Calculated properties

Task: estimate the r2SCAN meta-GGA result for antipolar orthorhombic (Pbca) HfO2 with La on 6.25% of the cation sites and compensating vacancies on 1.56% of the O sites (clamped to the polar phase's (001) plane at +2% biaxial strain, in its own lowest orientation, one quasi-random Hf30La2O63 cell) (remark: not checked against measurements).
Answer: energy relative to the polar Pca21 film -14.0 meV per formula unit

Task: estimate the r2SCAN+rVV10 result for ZrO₂:La (12.5 cat%) in the monoclinic P21/c phase with compensating V_O on 3.12% of sites (in-plane lattice fixed to the polar phase's (001) plane at +2% biaxial strain, most stable orientation of this phase, one Zr₂₈La₄O₆₂ special quasirandom structure) (remark: not checked against measurements; the polar phase is strongly distorted).
Answer: energy relative to the polar Pca21 film -23.0 meV per formula unit